Calculated properties

Q: What does r2SCAN+rVV10 give for Ag3VS4 in P42/n?
A: The band-edge d-orbital character (lesser of donor at the valence edge and acceptor at the conduction edge) is 24 %.

Q: What does r2SCAN+U give for Mn2VSbO6 in P21/c, monoclinic?
A: The band-edge d-orbital character (lesser of donor at the valence edge and acceptor at the conduction edge) is 4 %.

Task: estimate the r2SCAN+U+rVV10 result for Mn2Mo3O8 in R3m.
Answer: band-edge d-orbital character (lesser of donor at the valence edge and acceptor at the conduction edge) 36 %

Q: What does r2SCAN+U give for CoWO4·H2O in C2/c, monoclinic?
A: The band-edge d-orbital character (lesser of donor at the valence edge and acceptor at the conduction edge) is 10 %.